r²SCAN run on Sn5PbC4Ge2 [P1] finished: average distance from Sn to its 2 nearest neighbors = 2.225 Å
r2SCAN+D3(BJ) run on SnSi3S4Te4 [P1] finished: average distance from Sn to its 2 nearest neighbors = 2.443 Å